First-principles data

Within PBE, the C2SiTa (11-20) surface (P63mc) (6.4-Å-thick slab) is found to have an E_surf of 1.80 J/m2. the AlN2Sc (110) surface (P4/mmm) (8.6-Å-thick slab) was studied in r2SCAN (remark: doubtful: it includes the strain energy of another functional's geometry), where its E_surf equals 1.08 J/m2. the Al2CoNi (110) surface (P4/mmm) (8.0-Å-thick slab) was studied in PBEsol, where its E_surf equals 2.05 J/m2. Within PBEsol, the Ge2Si2TiZr (100) surface (C2) (8.7-Å-thick slab) is found to have an E_surf of 1.67 J/m2. the body-centered cubic W (110) surface (11.2-Å-thick slab) was studied in PBE (remark: doubtful: it includes the strain energy of another functional's geometry), where its E_surf equals 3.32 J/m2. As measured, W (Im-3m) has a mean surface energy of 2.8 J/m² (crystal-vapor). Within PET-OMAD-S (machine-learned potential), the Bi2S3Sb2Te3 (010) surface (Cm) (8.3-Å-thick slab) is found to have an E_surf of 0.28 J/m2. Within PBE, the GeHfSi3Ti (100) surface (C2) (8.6-Å-thick slab) (remark: doubtful: it includes the strain energy of another functional's geometry) is found to have an E_surf of 1.59 J/m2. the Mg4O5Zn (100) surface (C2/m) (12.9-Å-thick slab) was studied in SCAN (remark: doubtful: it includes the strain energy of another functional's geometry), where its E_surf equals 3.32 J/m2. the Na6SiTe (11-20) surface (P-6m2) (10.6-Å-thick slab) was studied in PBE, where its E_surf equals 0.22 J/m2. the FeLiP (100) surface (P4/nmm) (3.7-Å-thick slab) was studied in WC (remark: doubtful: it includes the strain energy of another functional's geometry), where its E_surf equals 1.78 J/m2. Within r2SCAN, the 2H-AsGa (10-10) surface (7.0-Å-thick slab) is found to have an E_surf of 0.60 J/m2. When AsGa (F-43m) is measured, the surface energy is 0.76 J/m² ((110) face, fracture surface energy). Within LDA, the (10-10) surface of Mg2PtSi (P63/mmc) (3.7 Å film) (remark: doubtful: it includes the strain energy of another functional's geometry) is found to have an E_surf of 1.58 J/m2. Within r2SCAN, the AlGaS3 (100) surface (C2/m) (22.7-Å-thick slab) (remark: doubtful: it includes the strain energy of another functional's geometry) is found to have an E_surf of 0.13 J/m2. The (11-20) surface of PdNiAgIn2 (P3m1) (6.5 Å film) was studied in PW91 (remark: doubtful: it includes the strain energy of another functional's geometry), where its E_surf equals 0.98 J/m2. the MnZn (110) surface (Pm-3m) (6.2-Å-thick slab) was studied in PET-OMat-S (machine-learned potential), where its E_surf equals 1.40 J/m2. Within PET-OMat-S (machine-learned potential), the K4P2Zn (11-20) surface (R-3m) (5.6-Å-thick slab) is found to have an E_surf of 0.22 J/m2. the wurtzite SeZn (10-10) surface (14.0-Å-thick slab) was studied in LDA (remark: doubtful: it includes the strain energy of another functional's geometry), where its E_surf equals 0.53 J/m2. Measurements on SeZn (F-43m) find a surface energy of 0.6 J/m² ((110) face, fracture energy, fracture experiments). Within PBE, the (010) surface of GaAl2PAs2 (Imm2) (6.0 Å film) is found to have an E_surf of 0.79 J/m2. Within PBE, the oP10-B4Fe (010) surface (10.5-Å-thick slab) (remark: doubtful: it includes the strain energy of another functional's geometry) is found to have an E_surf of 3.47 J/m2. Within PBEsol, the PdSi2Ti (010) surface (Pmc21) (9.5-Å-thick slab) is found to have an E_surf of 1.55 J/m2. Within r2SCAN, the (11-20) surface of TaNbCN (R-3m) (7.8 Å film) (remark: doubtful: it includes the strain energy of another functional's geometry) is found to have an E_surf of 2.91 J/m2. Within r2SCAN, the C3HfSi2 (110) surface (Cmc21) (14.9-Å-thick slab) is found to have an E_surf of 2.27 J/m2. The (110) surface of AgPb (Pm-3m) (10.3 Å film) was studied in PET-OMat-S (machine-learned potential), where its E_surf equals 0.30 J/m2. the SnTe2 (001) surface (Pa-3) (14.9-Å-thick slab) was studied in PET-OMAD-S (machine-learned potential), where its E_surf equals 0.09 J/m2.